DFT results

1. NiCu2Sn4 (C2/m): DFT-HSE06 theoretical VBM–CBM gap 0.00 eV
2. Nb<sub>6</sub>Ta (I4/mmm, tetragonal), (001) in-plane biaxial strain of +2.4%: DFT-HSE06 theoretical VBM–CBM gap 0.00 eV
3. ZrHfSbAs (P6<sub>3</sub>mc, hexagonal): DFT-HSE06 theoretical VBM–CBM gap 0.00 eV
4. Bi<sub>2</sub>Sc<sub>2</sub>K<sub>2</sub>S (I4/mmm, tetragonal): DFT (LDA) theoretical VBM–CBM gap 0.00 eV
5. In<sub>5</sub>Ag (I4/mcm, tetragonal): r²SCAN+D3(BJ) theoretical VBM–CBM gap 0.00 eV
6. CdAg<sub>2</sub>SiS<sub>2</sub>Se<sub>2</sub> (C2, monoclinic), under uniaxial strain of +1.6% in the [010] direction: PBEsol+D3(BJ) theoretical VBM–CBM gap 0.54 eV
7. V8O15 (P-1), +2.25% uniaxial strain along [010], other dimensions held: DFT-HSE06 (remark: doubtful) theoretical VBM–CBM gap 0.73 eV
8. CdHgZn3Te5 (R3m): DFT-r2SCAN theoretical VBM–CBM gap 0.76 eV
9. C<sub>8</sub>H<sub>4</sub>N<sub>2</sub>Se<sub>2</sub> (P2<sub>1</sub>/c, monoclinic), fixed C<sub>8</sub>H<sub>4</sub>N<sub>2</sub>S<sub>2</sub> cell: evGW0@PBEsol theoretical VBM–CBM gap 4.76 eV
10. Al<sub>2</sub>Ca<sub>2</sub>S<sub>5</sub> (P-3m1, trigonal), fixed Ca<sub>2</sub>Al<sub>2</sub>Se<sub>5</sub> cell: HSE06+D3 theoretical VBM–CBM gap 2.26 eV
11. CaVSe3 (Pnma): HSEsol theoretical VBM–CBM gap 0.00 eV
12. Mg<sub>6</sub>FeGe<sub>2</sub> (P-62m, hexagonal), under biaxial strain of -4.5% in the (11-20) plane, other dimensions fixed: DFT-PBEsol theoretical VBM–CBM gap 0.00 eV
13. Zn<sub>2</sub>HgMg<sub>2</sub>S<sub>5</sub> (I-4m2, tetragonal): DFT-r2SCAN theoretical VBM–CBM gap 1.95 eV
14. ZnAuLaSb<sub>2</sub> (P3m1, trigonal): DFT-HSE06 theoretical VBM–CBM gap 0.20 eV
15. Pb<sub>4</sub>Cu<sub>2</sub>VZr (P4mm, tetragonal): HSE12s theoretical VBM–CBM gap 0.00 eV
16. Al<sub>3</sub>CuNi<sub>4</sub> (P4/mmm, tetragonal), fixed Ni<sub>4</sub>AuAl<sub>3</sub> cell: BLYP theoretical VBM–CBM gap 0.00 eV